crystal  case  method  remark  result
gaseous MoCl2(NCMe)2  name: bis(acetonitrile)dichloromolybdenum  binary-encounter-Bethe (BEB) theory on Hartree-Fock orbitals with an ωB97M-V threshold  not checked against measurements; Hartree-Fock's electronic state may differ from DFT's  total cross section for ionization by electron impact at 8 eV 0.185 Å²; total cross section for ionization by electron impact at 10 eV 0.646 Å²; total cross section for ionization by electron impact at 12 eV 2.36 Å²; total cross section for ionization by electron impact at 15 eV 5.53 Å²; total cross section for ionization by electron impact at 20 eV 10.7 Å²; total cross section for ionization by electron impact at 30 eV 18.1 Å²
single O_Ru defect on a site 2.3 Å under the stepped (10-15) surface of Ru  O does not stay on-site when relaxed  RPBE on rescaled rev-vdW-DF2 geometries  the same calculation in rev-vdW-DF2 missed its lab check on pure metals; metastable, as the impurity lies over 1 eV lower away from the site  substitution energy of O for Ru (O referenced to gas-phase H2O minus H2, Ru to solid Ru) 3.64 eV; ΔE_seg (this site minus the equivalent site at 3.9 Å depth) -0.29 eV